First-principles data

| formula | space group | case | lab value | theory | remark | result |
|---|---|---|---|---|---|---|
| ordered WS1.5Se0.5 | #6 | - | - | PBE+D3(BJ) | - | mean interlayer d-spacing 6.139 angstrom |
| Ni2GaSb(100) | #31 | film thickness 3.6 Å | - | DFT (LDA) | - | electronic DOS in a window of about ±0.2 eV centered on the Fermi energy 0.813 states/eV per atom |
| ordered Mg0.5Zn0.5O | #115 | neutral V_Zn defect, 32-atom supercell, referenced to the pure elements | - | SevenNet-l3i5+D3(BJ) (machine-learned potential) | - | formation energy E_f 5.86 eV |
| fluorite-type AuGa2 | - | Sn_Ga defect, site fraction 1/16 | - | DFT-r2SCAN | - | energy of substitution 0.33 eV |
| CaAu2Cd(110) | #225 | film thickness 7.3 Å | - | AM05 | - | surface energy σ 0.91 J/m^2 |
| MgCl2 | #33 | - | - | LAK | doubtful | hole conductivity effective mass (directional harmonic mean) 4.882 m_0 |
| ordered Ge0.875Si0.125 | #156 | neutral V_Ge defect (site 5 of 7), 32-atom simulation cell | - | DFT-PBE | - | average outward breathing displacement of the defect's nearest neighbours -0.249 angstrom; maximum host-atom displacement Δr_max 0.293 angstrom |
| LiCuO | I4/mmm | (110) surface, 6.0 Å film | - | DFT-PBE | - | surface energy σ 0.31 J/m^2 |
| HfSSe | #156 | ultrathin sheet, 1 monolayer | - | DFT (LDA) | - | CBM effective mass 0.35 m_0 |
| ordered Si0.25Ge0.75 | #115 | - | - | GFN1-xTB (tight binding) | - | atomic volume 23.7 Å^3/atom |
| rock-salt SnSe | #225 | - | SnSe (Pnma): transverse speed of sound = 1250 m/s, or 1.25 km/s (ultrasonic pulse echo); SnSe (orthorhombic, Pnma): Debye temperature = 210 K (80 K); SnSe (α, Pnma): longitudinal speed of sound = 2717 m/s | PET-MAD-S 1.6 (machine-learned potential) | - | longitudinal sound velocity vl (polycrystalline) 3.769 km/s; polycrystalline transverse sound velocity 2.082 km/s; Debye temperature ΘD from the average sound velocity 229.1 K |
| In5AlP3As3 | P3m1 | Hg substituting for In (site 1 of 5), 1 in 15 | - | DFT-PBEsol | - | cell length a 4.176 angstrom; cell parameter along the c axis 20.45 angstrom; avg. dopant–NN distance (4 neighbors) 2.535 angstrom; relative variation of the volume per atom -0.256 % |